Computed values

Compound  System  Method  Remark  Result
a-InGaZnO (In:Ga:Zn = 1:4:1)  O atom (bonded to 3 Ga; 2.58 Å from the defect) at interstitial H (charge -1; as H on metal; nearest metals Ga at 1.8 Å, In at 1.9 Å, Ga at 2.8 Å, Ga at 3.0 Å and Zn at 3.2 Å)  DFT-r2SCAN  such values missed their lab check; a learned potential made the glass; usually not the lowest form at this charge  quadrupole coupling C_Q of ¹⁷O 6.26 MHz; field-gradient asymmetry η 0.27
amorphous In-Ga-Zn oxide (In:Ga:Zn = 2:3:1)  O atom (bonded to 2 In and 1 Ga; 2.77 Å from the defect) at an O vacancy (charge 0; the missing O was bonded to 1 In, 1 Ga and 2 Zn; nearest metals Ga at 1.3 Å, Zn at 1.8 Å, Zn at 1.9 Å, In at 2.4 Å and In at 3.3 Å)  HSE06 on r2SCAN geometries  such values missed their lab check; a learned potential made the glass  quadrupole coupling C_Q of ¹⁷O 5.76 MHz